According to DFT (LDA), Al2 As1 Ga2 Sb3 (#156) has a shear modulus (Hill average) of 32.17 GPa, a Young's modulus (Hill average) of 81.74 GPa, an elastic constant C11 of 106.4 GPa, an elastic constant C12 of 41.64 GPa, an elastic constant C13 of 28.38 GPa and an elastic constant C33 of 125.0 GPa.
According to PET-OMat-S (machine-learned potential), Mn4Pd3Pt (P4/mmm) (remark: not the ground state) has a shear modulus (Hill average) of 43.18 GPa, a Young's modulus (Hill average) of 115.6 GPa, an elastic constant C11 of 163.5 GPa, an elastic constant C12 of 74.11 GPa, an elastic constant C13 of 116.5 GPa and an elastic constant C33 of 145.7 GPa.
At the PET-MAD-S 1.6 (machine-learned potential) level, Cs5AgI4 (I4/mmm) shows a shear modulus (Hill average) of 4.43 GPa, a Young's modulus (Hill average) of 11.17 GPa, an elastic constant C11 of 13.73 GPa, an elastic constant C12 of 8.84 GPa, an elastic constant C13 of 0.94 GPa and an elastic constant C33 of 21.08 GPa.
According to PET-MAD-S 1.6+D3(BJ) (machine-learned potential), TaRuBi (F-43m) has a shear modulus (Hill average) of 56.62 GPa, a Young's modulus (Hill average) of 154.5 GPa, an elastic constant C11 of 299.2 GPa, an elastic constant C12 of 135.4 GPa, an elastic constant C44 of 44.06 GPa and a Poisson's ratio (Hill average) of 0.364.
At the DFT-PBEsol level, K2NiF4-type Ca2SiO4 (#139) shows a shear modulus (Hill average) of 107.4 GPa, a Young's modulus (Hill average) of 265.3 GPa, an elastic constant C11 of 284.0 GPa, an elastic constant C12 of 92.00 GPa and an elastic constant C13 of 110.0 GPa. As measured, Ca2SiO4 (phase not stated) has a Young's modulus of 140 GPa.
According to PET-OMAD-S (machine-learned potential), N4 Nb1 Ti3 (#221) has a shear modulus (Hill average) of 161.3 GPa, a Young's modulus (Hill average) of 404.8 GPa, an elastic constant C11 of 597.1 GPa, an elastic constant C12 of 114.3 GPa, an elastic constant C44 of 122.5 GPa and a Poisson's ratio (Hill average) of 0.255.
According to DFT-PBEsol, Al4 As4 In1 N1 (#160) has a shear modulus (Hill average) of 38.10 GPa, a Young's modulus (Hill average) of 98.21 GPa, an elastic constant C11 of 135.4 GPa, an elastic constant C12 of 50.87 GPa, an elastic constant C13 of 43.02 GPa and an elastic constant C33 of 154.0 GPa.
According to PET-OMat-S (machine-learned potential), TaCuCo4 (F-43m) has a shear modulus (Hill average) of 78.50 GPa, a Young's modulus (Hill average) of 207.1 GPa, an elastic constant C11 of 281.6 GPa, an elastic constant C12 of 145.4 GPa, an elastic constant C44 of 86.32 GPa and a Poisson's ratio (Hill average) of 0.319.
According to DFT-PBEsol, Cl4 Cs3 Fr3 H2 (#12) has a shear modulus (Hill average) of 6.28 GPa, a Young's modulus (Hill average) of 16.01 GPa, a Poisson's ratio (Hill average) of 0.276, a longitudinal speed of sound in a polycrystal of 2.168 km/s and a transverse speed of sound in a polycrystal of 1.207 km/s.
At the HISS+SOC level, Ba2BO3Br (P-3m1) shows a shear modulus (Hill average) of 22.65 GPa, a Young's modulus (Hill average) of 58.85 GPa, an elastic constant C11 of 107.5 GPa, an elastic constant C12 of 47.75 GPa, an elastic constant C13 of 24.46 GPa and an elastic constant C33 of 59.99 GPa.
According to PET-OMAD-S (machine-learned potential), MgO (Fm-3m) has a shear modulus (Hill average) of 126.8 GPa, a Young's modulus (Hill average) of 302.3 GPa, an elastic constant C11 of 296.0 GPa, an elastic constant C12 of 97.25 GPa, an elastic constant C44 of 149.3 GPa and a Poisson's ratio (Hill average) of 0.192. Measurements on it find a shear modulus of 128 GPa, a Young's modulus of 294.7 GPa (ceramic, 298 K, sample density 3.506 g/cm3), a C11 of 296 GPa (periclase, single crystal), a C12 of 96.5 GPa (rock salt, single crystal, 293 K), a C44 of 155 GPa (cubic, single crystal, 298 K) and a Poisson's ratio of 0.183 (rock salt, 293 K, Hill average of single-crystal constants, resonance).
At the PET-OMat-S (machine-learned potential) level, Fe1 Ga2 Se4 (#82) shows a shear modulus (Hill average) of 20.12 GPa, a Young's modulus (Hill average) of 50.94 GPa, an elastic constant C11 of 51.43 GPa, an elastic constant C12 of 26.65 GPa, an elastic constant C13 of 28.84 GPa and an elastic constant C33 of 55.61 GPa.